Computed values

We ran r2SCAN+rVV10 on HfCl4 adsorbed on bare Ti(0001) (coverage 0.84 per nm², intact) (remark: may include a change of the slab's magnetic state; the slab's magnetism is unchecked; the slab's magnetism is probably much exaggerated; at best metastable, as a reacted form is lower in r2SCAN+rVV10) and found that its Φ(with adsorbate) − Φ(without adsorbate) is -0.23 eV and its magnitude of the net Hirshfeld spin moment on the adsorbate is 0.49 μB.
We ran r2SCAN+rVV10 on InMe3 adsorbed on bare Al(111) (coverage 0.91 per nm², intact) (remark: at best metastable, as a reacted form is lower in r2SCAN+rVV10) and found that its Φ(with adsorbate) − Φ(without adsorbate) is 0.14 eV.